Compound, Symmetry, Case, Functional, Remark, Calculated VBM–CBM gap [eV]
TaSbO5, P2/m, "+2.4% biaxial strain in the (001) plane, other dimensions held", PBE, doubtful: the gap is so narrow that the bands may be crossed or inverted, 0.03
rhombohedral InAlAsSb, R3m, "(0001) biaxial strain, ε = -3.6%", r2SCAN+D3(BJ), -, 0.42